Calculated properties

DFT (r2SCAN) gives tetragonal Mn-Ir compound Mn3Ir (space group P4/mmm) a magnetization M of 0.93 μB/atom.